First-principles data

1. AgCaSeBr in No. 166: rVV10 bulk modulus 31 GPa
2. GaAl3O6 in No. 8: DFT (PBEsol) bulk modulus 187 GPa
3. Na2RhO2F in P-3m1: PET-OMat-S (machine-learned potential) bulk modulus 93 GPa
4. Ni4Y2Ge2SbAs in No. 38: DFT (PBEsol) bulk modulus 125 GPa
5. PtIrLa in No. 187: DFT (PBEsol) bulk modulus 135 GPa
6. InSr2NaI2Br4 in No. 1: MACE-MPA-0 (machine-learned potential) bulk modulus 16 GPa
7. CaBaF2 in No. 166: SevenNet-l3i5+D3(BJ) (machine-learned potential) bulk modulus 34 GPa
8. VScB4 in No. 71: DFT (PBEsol) bulk modulus 243 GPa
9. ZnSrAs in No. 12: DFT (PBEsol) bulk modulus 50 GPa
10. RuMo2TiN2 in No. 44: SevenNet-0 (machine-learned potential) bulk modulus 200 GPa
11. LuYRu2Si2 in P4mm: PET-OMat-S (machine-learned potential) bulk modulus 101 GPa
12. Pt6CaB2 in No. 191: SevenNet-0 (machine-learned potential) bulk modulus 159 GPa
13. Hf3CB2 in No. 139: SevenNet-l3i5 (machine-learned potential) bulk modulus 211 GPa
14. AuRuOsSc3 in No. 139: DFT (PBEsol) bulk modulus 150 GPa
15. TiCuAl in P63/mmc: DFT (PBEsol) bulk modulus 132 GPa
16. InBiZnS4 in No. 74: DFT (PBEsol) bulk modulus 70 GPa
17. Hf4SnPbAs6 in I-42m: PET-OMat-S (machine-learned potential) bulk modulus 101 GPa
18. TiAuAl2 in P4/mmm: SevenNet-0 (machine-learned potential) bulk modulus 132 GPa
19. Ba2SbZnN in No. 123: DFT (PBEsol) bulk modulus 45 GPa
20. Mg2CdZnO4 in I-42m: AM05 bulk modulus 120 GPa
21. CsK3H4O4 in P1: r2SCAN meta-GGA bulk modulus 23 GPa
22. Zr3TiAu4Al4 in C2/m: PET-OMat-S (machine-learned potential) bulk modulus 116 GPa
23. Al3Ru2In in No. 123: HSE06 hybrid DFT bulk modulus 135 GPa
24. AlInYLa in No. 216: DFT (PBEsol) bulk modulus 60 GPa
25. CdZnGaAl2 in I4mm: PET-OMAD-S (machine-learned potential) bulk modulus 64 GPa
26. AlB3SbAs3 in No. 8: PET-OMat-S (machine-learned potential) bulk modulus 94 GPa
27. MoWTa2C4 in No. 25: MACE-MPA-0 (machine-learned potential) bulk modulus 369 GPa
28. CaSr5O6 in No. 12: MACE-MPA-0 (machine-learned potential) bulk modulus 88 GPa
29. AlInN2 in No. 156: PET-OMAD-S (machine-learned potential) bulk modulus 159 GPa
30. Ge5S2Te3 in No. 8: DFT (PBEsol) bulk modulus 44 GPa
31. AuKRbP in No. 11: PET-OMat-S (machine-learned potential) bulk modulus 20 GPa
32. Mo4WNb3 in No. 123: PET-MAD-S 1.6 (machine-learned potential) bulk modulus 167 GPa